DFT results

## amorphous InGaZnO4 (cooled at 270 K/ps), In atom (neighbours O at 2.06, 2.10, 2.12, 2.14 and 2.21 Å; nearest metal Ga at 3.08 Å; 5.08 Å from the defect) at an O vacancy (charge +1; the missing O was bonded to 1 In, 1 Ga and 2 Zn; nearest metals Ga at 1.7 Å, In at 2.4 Å, Zn at 2.4 Å, Zn at 2.9 Å and Zn at 3.4 Å)
HSE06 on r²SCAN geometries results
remark: not checked against measurements; a learned potential made the glass; the structure isn't a minimum in HSE06; this method's Ga and In couplings were 30 to 70% too small in two measured radicals; the isotropic part lacks core polarization; this form is never the stable one in HSE06
¹¹⁵In hyperfine tensor average (A_xx + A_yy + A_zz)/3: 61.0 MHz
principal value of A(¹¹⁵In) with the smallest magnitude: 59.4 MHz
middle eigenvalue of the In-115 hyperfine matrix (ordered by magnitude): 59.7 MHz
¹¹⁵In HFCC (largest-magnitude principal component): 63.8 MHz

## pristine TiN(100), reaction Ru(EtCp)2 → C14H17Ru* + H* (by C-H scission, on the surface's metal atoms; Ru(EtCp)2 = bis(ethylcyclopentadienyl)ruthenium) at a full inhibitor layer of 1,3-dimethylimidazol-2-ylidene (bound by IMe → C5H7N2* + ½ H2; 3.4 per nm²), 1.78 nm² periodic slab model
r²SCAN+rVV10 results
remark: not checked against measurements
E_TS − E(separated reactants): 1.26 eV
inhibitor-induced shift in transition-state energy (inhibited minus uninhibited surface, each at its best site): 0.94 eV

## clean ruthenium (0001) surface, reaction HfCp(NMe2)3 → Hf(C5H5)(NMe2)2* + NMe2* (HfCp(NMe2)3 = (cyclopentadienyl)tris(dimethylamido)hafnium) at a full inhibitor layer of trimethoxy(propyl)silane (bound by Si(nPr)(OMe)3 → SiC6H15O3* + ½ H2; 1.9 per nm²), 10 Pa gas pressure, 1.57 nm² cell
transition-state theory on optB88-vdW//r²SCAN+rVV10 results
remark: not checked against measurements; a product has no bond to the surface, and might desorb; the inhibitors move aside, over an unknown barrier; the product can fall back, so it assumes a further step that takes 1 s; with estimated vibrations
log10 of the net turnover frequency in s⁻¹ at 150 °C, neglecting competing reactions: -32.9
log10 of the net turnover frequency in s⁻¹ at 250 °C, neglecting competing reactions: -30.5
log10 of the net turnover frequency in s⁻¹ at 350 °C, neglecting competing reactions: -28.9

## magnesium monoxide (MgO) [No. 225], oxygen monovacancy (V_O), 1 × 10²⁰ neutral defects per cubic centimeter
r²SCAN + T-matrix and Boltzmann transport results
remark: this method missed its lab check; the change in the bonds probably reaches beyond the atoms calculated; a lower structure may have been missed; this charge state may not be the stable one
phononic thermal conductivity k_ph at 200 K: 79.5 W/m·K
phononic thermal conductivity k_ph at 400 K: 36.4 W/m·K
phononic thermal conductivity k_ph at 600 K: 23.0 W/m·K